Computed values

DFT-r2SCAN run on TiTe [Pnma, orthorhombic] finished: elastic stiffness constant C11 = 111 GPa, elastic stiffness constant C12 = 40.5 GPa, elastic stiffness constant C13 = 38.7 GPa, elastic stiffness constant C22 = 91.9 GPa, elastic stiffness constant C23 = 10.5 GPa, elastic stiffness constant C33 = 94.0 GPa
DFT-r2SCAN run on Cu3Au4Zn2 [C2/m] finished: elastic stiffness constant C44 = 55.9 GPa, elastic stiffness constant C55 = 33.2 GPa, elastic stiffness constant C66 = 54.8 GPa, elastic stiffness constant C15 = 17.9 GPa, elastic stiffness constant C25 = -0.1 GPa, elastic stiffness constant C35 = -10.4 GPa
r2SCAN+U run on RhMn₂Sr₃O₉ [P3̄m1, trigonal] finished: elastic stiffness constant C11 = 304 GPa, elastic stiffness constant C12 = 90.9 GPa, elastic stiffness constant C13 = 88.0 GPa, elastic stiffness constant C33 = 299 GPa, elastic stiffness constant C44 = 106 GPa, elastic stiffness constant C14 = 0.1 GPa
DFT-r2SCAN run on Ga-1212 (GaCu₂PrSr₂O₇) finished: elastic stiffness constant C11 = 191 GPa, elastic stiffness constant C12 = 82.2 GPa, elastic stiffness constant C13 = 75.9 GPa, elastic stiffness constant C22 = 221 GPa, elastic stiffness constant C23 = 82.9 GPa, elastic stiffness constant C33 = 243 GPa